Computed values

| formula | symmetry | system | functional | remark | result |
|---|---|---|---|---|---|
| baddeleyite-type hafnium oxide | - | La_Hf center | r²SCAN | - | (0/-1) CTL above the VBM 0.15 eV |
| AgCuGa2O4 | P-6m2, no. 187 | Mg_Cu center | r2SCAN with HSE06 band edges | - | (+1/0) CTL above the VBM 1.58 eV; (+1/0) CTL below the CBM 0.06 eV |
| HfZrO4 | Cmmm | La on Zr's site | r2SCAN with HSE06 band edges | further charges may be stable | (0/-1) CTL above the VBM 0.60 eV; (0/-1) CTL below the CBM 4.70 eV |
| ferroelectric lithium niobate | - | P_Nb center | DD-RSH-CAM | - | (+4/+2) CTL above the VBM 2.31 eV; (+4/+2) CTL below the CBM 3.90 eV; (+2/0) CTL above the VBM 2.70 eV; (+2/0) CTL below the CBM 3.50 eV |
| ZnSn2O5 | Cmcm, no. 63 | O_i center | HSE06 | - | (+2/+1) CTL above the VBM 0.48 eV; (+2/+1) CTL below the CBM 2.27 eV; (+1/0) CTL above the VBM 0.75 eV; (+1/0) CTL below the CBM 1.99 eV; (0/-2) CTL above the VBM 2.04 eV; (0/-2) CTL below the CBM 0.70 eV |
| delafossite copper scandium oxide | R-3m, no. 166 | O_i center | HSE06 | - | (+1/0) CTL above the VBM 0.81 eV; (+1/0) CTL below the CBM 2.78 eV; (0/-1) CTL above the VBM 1.69 eV; (0/-1) CTL below the CBM 1.91 eV; (-1/-2) CTL above the VBM 2.30 eV; (-1/-2) CTL below the CBM 1.30 eV |
| ZnInGaO4 (indium gallium zinc oxide) | R3m, no. 160 | Li_Ga center | r2SCAN with HSE06 band edges | - | (-1/-2) CTL above the VBM 1.79 eV; (-1/-2) CTL below the CBM 1.22 eV |
| KBiS2 | R-3m | S on Bi's site | HSE06 | - | (+1/-1) CTL above the VBM 1.23 eV; (+1/-1) CTL below the CBM 0.91 eV |
| Cu2InAlTe4 | I-42m, no. 121 | v_Al center | r2SCAN+rVV10 with HSE06 band edges | - | (0/-1) CTL above the VBM 0.08 eV; (0/-1) CTL below the CBM 1.11 eV; (-1/-2) CTL above the VBM 0.40 eV; (-1/-2) CTL below the CBM 0.79 eV; (-2/-3) CTL above the VBM 0.74 eV; (-2/-3) CTL below the CBM 0.45 eV |
| Bi3InO6 | R-3 | interstitial Bi | r2SCAN with HSE06 band edges | further charges may be stable | (+5/+3) CTL above the VBM 0.96 eV; (+5/+3) CTL below the CBM 2.42 eV; (+3/+1) CTL above the VBM 1.84 eV; (+3/+1) CTL below the CBM 1.55 eV |
| Sr2Sc2(B2O5)(BO3)2 | P-1 | interstitial H | r2SCAN with HSE06 band edges | - | (+1/-1) CTL above the VBM 3.71 eV; (+1/-1) CTL below the CBM 2.76 eV |
| anatase titanium dioxide | - | La_Ti center | DD-RSH-CAM | - | (0/-1) CTL above the VBM 1.99 eV; (0/-1) CTL below the CBM 2.65 eV |
| YBi(PO4)2 | I-4m2, no. 119 | Sn_Bi center | DD-RSH-CAM | - | (+1/-1) CTL above the VBM 3.51 eV; (+1/-1) CTL below the CBM 4.15 eV |
| CuTiPSe5 | P-1, no. 2 | H_i center | DD-RSH-CAM | - | (+1/0) CTL above the VBM 0.44 eV; (+1/0) CTL below the CBM 0.71 eV |
| Y6MoO12 | R-3, no. 148 | N_O center, Wyckoff site 18f, x = 0.04, y = 0.18, z = 0.89 | HSE06 | - | (+3/+2) CTL above the VBM 1.48 eV; (+3/+2) CTL below the CBM 2.37 eV |
| La6MoO12 | R-3 | interstitial Mo | r2SCAN with HSE06 band edges | further charges may be stable | (+6/+5) CTL above the VBM 1.80 eV; (+6/+5) CTL below the CBM 1.92 eV; (+5/+4) CTL above the VBM 2.03 eV; (+5/+4) CTL below the CBM 1.70 eV; (+4/+3) CTL above the VBM 2.53 eV; (+4/+3) CTL below the CBM 1.19 eV |
| Ra2B5O9I | Pnn2, no. 34 | I_O center, Wyckoff 4c, x = 0.06, y = 0.28, z = 0.42 | r2SCAN with HSE06 band edges | - | (+1/0) CTL above the VBM 3.96 eV; (+1/0) CTL below the CBM 1.39 eV; (0/-1) CTL above the VBM 4.61 eV; (0/-1) CTL below the CBM 0.74 eV |
| tetragonal yttrium oxyfluoride | - | v_O center | HSE06 | further charges may be stable | (-1/-2) CTL above the VBM 6.19 eV; (-1/-2) CTL below the CBM 0.44 eV |
| Ba2Y(CO3)2F3 | Pbcn, no. 60 | O_F center, Wyckoff 8d, x = 0.09, y = 0.15, z = 0.58 | r2SCAN with HSE06 band edges | further charges may be stable | (0/-1) CTL above the VBM 2.11 eV; (0/-1) CTL below the CBM 5.26 eV |
| Be2SeS | I-42d, no. 122 | v_S center | HSE06 | further charges may be stable | (+2/0) CTL above the VBM 1.94 eV; (+2/0) CTL below the CBM 1.76 eV |
| zircon-type hafnium silicate | - | P_Si-N_O complex | HSE06 | - | (+2/+1) CTL above the VBM 0.97 eV; (+2/+1) CTL below the CBM 6.27 eV; (+1/0) CTL above the VBM 1.69 eV; (+1/0) CTL below the CBM 5.55 eV; (0/-2) CTL above the VBM 6.19 eV; (0/-2) CTL below the CBM 1.05 eV |
| zircon (ZrSiO4) | - | H_i-v_O complex | r²SCAN | the atom fills the vacancy | (+3/+1) CTL above the VBM 1.35 eV; (+1/-1) CTL above the VBM 4.56 eV |
| CsYCdSe3 | Cmcm, no. 63 | Co_Y center | DD-RSH-CAM | - | (+2/0) CTL above the VBM 0.47 eV; (+2/0) CTL below the CBM 3.31 eV; (0/-1) CTL above the VBM 0.72 eV; (0/-1) CTL below the CBM 3.05 eV |
| HgCd3S4 | P-43m, no. 215 | Li_Hg center | HSE06 | further charges may be stable | (+1/-1) CTL above the VBM 0.27 eV; (+1/-1) CTL below the CBM 1.39 eV |
| Ca11Al14O32 | C2, no. 5 | Cl_O center, Wyckoff 4c, x = 0.22, y = 0.3, z = 0.63 | HSE06 | - | (+1/-1) CTL above the VBM 4.18 eV; (+1/-1) CTL below the CBM 0.72 eV |
| rutile germanium dioxide | - | Si_Ge-N_O complex | r²SCAN | N_O–Si_Ge(+4) has rearranged away from the named sites | (+4/0) CTL above the VBM -0.23 eV |
| Sr3(BO3)P | P63/mmc, no. 194 | v_B center | r2SCAN with HSE06 band edges | further charges may be stable | (+1/-1) CTL above the VBM 0.24 eV; (+1/-1) CTL below the CBM 2.67 eV; (-1/-2) CTL above the VBM 1.13 eV; (-1/-2) CTL below the CBM 1.78 eV; (-2/-3) CTL above the VBM 1.62 eV; (-2/-3) CTL below the CBM 1.29 eV |
| cubic zinc selenide | - | Zn_Se center | r2SCAN with HSE06 band edges | - | (+2/+1) CTL above the VBM 1.23 eV; (+2/+1) CTL below the CBM 1.18 eV; (+1/0) CTL above the VBM 1.53 eV; (+1/0) CTL below the CBM 0.89 eV; (0/-1) CTL above the VBM 2.13 eV; (0/-1) CTL below the CBM 0.29 eV |
| CaSn2F6 | P-1, no. 2 | La_Ca center | r2SCAN+rVV10 with HSE06 band edges | - | (+1/0) CTL above the VBM 3.26 eV; (+1/0) CTL below the CBM 1.04 eV |
| Cu3Ga3Te4Se2 | C2, no. 5 | Ga_Cu center, Wyckoff 4c, x = 0.04, y = 0, z = 0.29 | HSE06 | further charges may be stable | (+2/0) CTL above the VBM 0.70 eV; (+2/0) CTL below the CBM 0.61 eV |
| beta-gallium oxide | C2/m, no. 12 | Ce_Ga center, crystallographic site 4i, (x, y, z) = (0.34, 0, 0.19) | DD-RSH-CAM | further charges may be stable | (+1/0) CTL above the VBM 4.25 eV; (+1/0) CTL below the CBM 1.48 eV |
| double perovskite strontium magnesium molybdate | I4/m, no. 87 | Nb_Mo center | HSE06 | further charges may be stable | (+1/-1) CTL above the VBM 0.77 eV; (+1/-1) CTL below the CBM 2.77 eV |